compound, space group, functional, electron density of states mass [m_e], effective density of conduction states at 300 K [per cm³], distance to the next conduction band [eV], hole mass [m_e], hole density of states mass [m_e], effective density of valence states at 300 K [per cm³]
ordered Sr0.75Ca0.25Te, Cmmm, r2SCAN+rVV10, 0.82, 1.9e+19, 0.01, 0.64, 1.2, 3.3e+19